Computed values

Y3AgAu (Cmcm) by r²SCAN => B_0 68 GPa
CrN4SrTh (P2_1/m) by r²SCAN => effective mass of electrons 1.80 m0
CoKO4Sn (P2/m) by r²SCAN+U => convex hull distance ΔE_hull 34 meV per atom, calculated density 4.72 g/cc, formation energy with SOC -1.672 eV/atom
MnFeCo6 (Amm2) by r²SCAN => magnetic moment on the manganese atom 3.37 Bohr magnetons, magnetic moment on the iron atom 3.00 Bohr magnetons
Rb2K2RuO4 (C2/m) by r²SCAN shifted to the HSE06 gap => refractive index at 589 nm in a direction 27° from the a axis 1.81, refractive index n at 8° from [010] (λ = 589 nm) 2.13, refractive index (589 nm, 40° from c) 2.23
C11H17N5S2 (P-1) by r²SCAN+rVV10 => V/N 9.4 A^3/atom
InK2O12Pu3 (C2) by r²SCAN => total spin magnetic moment with spin-orbit coupling 4.72 μB per formula unit
Te2W (R3m) by r²SCAN+rVV10 => convex hull distance ΔE_hull 35 meV per atom, cohesive energy 4.55 eV/atom, calculated density 9.38 g/cc, formation energy with SOC -0.049 eV/atom; vs experiment: Te2W (Pmn21): density 9.43 g/cm³, formation enthalpy -38 kJ/mol (single crystal, 298.15 K, fluorine combustion calorimetry)